{"formula": "zircon GdVO4(110)", "case": "10.3 Å film", "xc": "LAK", "net spin moment [μ_B/atom]": 1.17}
{"formula": "GeSi5N8", "sg": "I-4", "case": "neutral Ge-on-Si antisite (site 2 of 2), 28-atom cell, from the pure elements", "xc": "DFT-PBEsol", "E_f [eV]": 2.28}
{"formula": "ordered Sn0.5Si0.5O2", "sg": "Pc, monoclinic", "xc": "DFT-PBEsol", "θD from the mean sound velocity [K]": 256.6}
{"formula": "MnSn2(101)", "sg": "I4/mcm, tetragonal", "case": "6.2 Å film", "xc": "DFT-r2SCAN", "density of electronic states g(E) within roughly 0.2 eV on either side of the Fermi level [states/eV per atom]": 0.585, "spin polarization near EF [%]": -21.55, "largest atomic spin magnetic moment [Bohr magnetons]": 3.454}
{"formula": "VFe(110)", "sg": "Pm-3m, cubic", "case": "6.1 Å film", "xc": "DFT-PBE", "surface energy γ [J/m²]": 2.46}
{"formula": "ordered Si0.5Ge2.5N4", "sg": "Pm, monoclinic", "case": "neutral Ge vacancy (site 1 of 5), 28-atom cell", "xc": "DFT-r2SCAN", "M_tot per cell [Bohr magnetons]": 4}
{"formula": "Co(111)", "sg": "Fm-3m, cubic", "case": "12.0 Å film", "xc": "DFT (LDA)", "density of electronic states g(E) within roughly 0.2 eV on either side of the Fermi level [states/eV per atom]": 0.928, "spin polarization near EF [%]": -68.43, "largest atomic spin magnetic moment [Bohr magnetons]": 1.724}
{"formula": "anatase TiO2", "sg": "I4_1/amd, tetragonal", "case": "vanadium substituting for Ti, under +0.75% of biaxial strain in the (001) plane, 25% V", "xc": "DFT-PBEsol", "computed maximum gap around the Fermi energy [eV]": 1.567, "computed energy separation between the highest filled and lowest empty states [eV]": 0.000, "lab value": "undoped TiO2 (anatase, I41/amd): band gap 3.2 eV (bulk value)"}
{"formula": "Cd2SeS", "sg": "P-4m2", "xc": "DFT (LDA)", "volume [A^3/atom]": 25.3}
{"formula": "ordered SnS1.5Se0.5", "sg": "P3m1, trigonal", "case": "Ti substituting for Sn (next to 6 S), under +1% of biaxial strain in the (0001) plane, 1 in 8", "xc": "SCAN", "remark": "doubtful: it includes the strain energy of another functional's geometry", "substitution energy E_sub [eV]": -2.33}
{"formula": "InGaAlAs3", "case": "(010) thin film, about 10 Å thick ({100} on the underlying tetragonal axes), with Sb for the outermost As", "xc": "HSE06@PBE", "electron affinity [eV]": 3.83}
{"formula": "InGaAsBi", "sg": "R3m, rhombohedral", "case": "neutral As antisite on the Bi site, 28-atom cell, from the pure elements", "xc": "DFT-PBE", "E_f [eV]": -0.50}
{"formula": "hexagonal diamond Si", "sg": "P63/mmc", "case": "(11-20) surface, 11.5 Å film, hydrogen-capped", "xc": "PBE0@PBE", "VBM depth below vacuum [eV]": 5.32}
{"formula": "3R-MoS2", "case": "freestanding sheet, 4 layers", "xc": "revPBE", "computed min. direct gap [eV]": 1.502}
{"formula": "CuIn2", "sg": "C2/m, monoclinic", "xc": "DFT-PBE", "unit-cell parameter a [Å]": 5.592, "lattice constant b [Å]": 3.582, "c-axis lattice parameter [Å]": 6.478, "ρ [g cm⁻³]": 7.508, "nearest-neighbor distance averaged over all atoms [Å]": 2.721, "conventional-cell β [degrees]": 92.06}
{"formula": "WPb2(0001)", "sg": "P6_222, hexagonal", "case": "12.7 Å film", "xc": "DFT (LDA)", "remark": "doubtful: it includes the strain energy of another functional's geometry", "surface energy γ [J/m²]": 0.77}
{"formula": "Ru", "case": "(0001) thin film, about 9 Å thick, with Pd for the outermost Ru", "xc": "DFT-PBE", "WF [eV]": 5.06}
{"formula": "TiNbO4", "sg": "I-4m2, tetragonal", "xc": "DFT-r2SCAN", "remark": "doubtful", "density of electronic states g(E) within roughly 0.4 eV on either side of the Fermi level [states/eV per atom]": 0.391, "spin polarization near EF [%]": 65.49}
{"formula": "SnGeSi6O16", "sg": "C2/m", "xc": "rigid-ion Morse (force field)", "volume [A^3/atom]": 8.9}
{"formula": "β-GaS", "sg": "P6_3/mmc, hexagonal", "case": "freestanding sheet, 2 layers", "xc": "r2SCAN+D3(BJ)", "electron affinity [eV]": 3.81}
{"formula": "Pt3Sn", "sg": "Cmmm, orthorhombic", "case": "under -1.5% of biaxial strain in the (110) plane", "xc": "DFT-r2SCAN", "density of electronic states g(E) within roughly 0.4 eV on either side of the Fermi level [states/eV per atom]": 0.294}
{"formula": "ZrNbC2", "sg": "P4/mmm, tetragonal", "case": "Hf substituting for Zr, 1 in 8", "xc": "DFT-PBE", "remark": "doubtful", "substitution energy E_sub [eV]": -0.22}
{"formula": "ordered Sn0.5Ge0.5O2(010)", "sg": "Cmmm, orthorhombic", "case": "6.6 Å film", "xc": "BLYP", "electron affinity [eV]": 6.13}
{"formula": "Sb4SSe2Te3", "sg": "Cm, monoclinic", "case": "freestanding sheet, 2 layers", "xc": "HSEsol", "computed VBM–CBM gap [eV]": 0.39}
{"formula": "NiSb2O4", "sg": "P42/mbc", "xc": "DFT-PBEsol", "remark": "not the ground state", "computed maximum gap around the Fermi energy [eV]": 0.261, "computed energy separation between the highest filled and lowest empty states [eV]": 0.261}
{"formula": "WN", "sg": "P6_3mc, hexagonal", "xc": "DFT-PBEsol", "E_f [eV/atom]": -0.23, "lab value": "WN (phase not stated): formation enthalpy -24 kJ/mol"}
{"formula": "Mg7CdZn2S6Se4", "sg": "P1, triclinic", "xc": "DFT-r2SCAN", "ρ [g cm⁻³]": 3.255, "nearest-neighbor distance averaged over all atoms [Å]": 2.439, "unit-cell parameter a [Å]": 6.974, "lattice constant b [Å]": 6.975, "c-axis lattice parameter [Å]": 10.80, "average distance between Cd and its 4 nearest neighbours [Å]": 2.611}
{"formula": "rock-salt ZnO", "sg": "Fm-3m", "case": "(001) surface, 4.3 Å film", "xc": "DFT-PBEsol", "VBM depth below vacuum [eV]": 5.26, "lab value": "ZnO (P63mc): ionisation energy 7.3 eV (n-type, photoelectric emission)"}
{"formula": "HfTiZrSe4Te2", "sg": "Cm, monoclinic", "xc": "r2SCAN+D3(BJ)", "average distance between Hf and its 6 nearest neighbours [Å]": 2.758, "average distance between Ti and its 6 nearest neighbours [Å]": 2.683}
{"formula": "tetragonal NaTaO3", "sg": "P4/mbm, tetragonal", "xc": "mBJ", "computed VBM–CBM gap [eV]": 3.79, "lab value": "NaTaO3 (perovskite): band gap 4.0 eV (undoped photocatalyst)"}
{"formula": "HfZr4N5", "sg": "C2/m", "case": "neutral Zr vacancy (site 1 of 2), 30-atom cell", "xc": "vdW-DF-cx", "density of electronic states g(E) within roughly 0.4 eV on either side of the Fermi level [states/eV per atom]": 0.259}
{"formula": "HfTiGe2O8", "sg": "Immm", "xc": "PET-OMat-S (machine-learned potential)", "volume [A^3/atom]": 10.8}